1. KBiS2 (R-3m): r²SCAN+rVV10 electron effective mass m* 0.29 m₀
2. InSeCl (#156): r²SCAN+rVV10 electron effective mass m* 0.23 m₀
3. ZnGaSnP3 (#8): DFT-r2SCAN electron effective mass m* 0.24 m₀
4. ordered Sr0.5Ca0.5PbS2 (#99): DFT-r2SCAN electron effective mass m* 0.31 m₀
5. ordered KIn0.5Al0.5S2 (#82): DFT-r2SCAN electron effective mass m* 0.43 m₀
6. CuPt2S4 (P2/m): DFT-r2SCAN electron effective mass m* 0.32 m₀
7. SiI2 (P-3m1): r²SCAN+rVV10 electron effective mass m* 0.35 m₀
8. LiYS2 (#156): DFT-r2SCAN electron effective mass m* 0.89 m₀
9. cubic pyrochlore Ca2Nb2O7: DFT-r2SCAN electron effective mass m* 0.79 m₀
10. Ca3PbS4 (#65): DFT-r2SCAN electron effective mass m* 0.51 m₀
11. PbSnI4 (Pmm2): DFT-r2SCAN electron effective mass m* 0.24 m₀
12. Pb4Se3Cl2 (P-3m1): r²SCAN+rVV10 electron effective mass m* 0.28 m₀